First-principles data

fluorinated (001) surface of monoclinic HfO$_2$ with a bridging F coverage of 7.6 nm⁻², surface Hf atom (bonded to 4 O and 2 F, and to Cl of the adsorbate; 0.9 Å below the adsorbate-free surface's top heavy atom) beside reacted SiCl4 (split into Cl3Si (on Hf and O) and Cl (on Hf)), coverage 0.95 per nm² by r2SCAN ΔSCF on r2SCAN+rVV10 geometries (remark: its lab check passed, but had no case like this; one of several forms of this termination; the surface is metastable, as it has a lower form; other products may be lower; less sure for a transition metal in a compound) => XPS chemical shift of Hf 4f7/2 from the substrate component 0.62 eV, initial-state contribution to the Hf 4f7/2 core-level shift relative to the substrate peak 0.45 eV, final-state term of ΔE$_B$(Hf 4f7/2) relative to the substrate peak 0.17 eV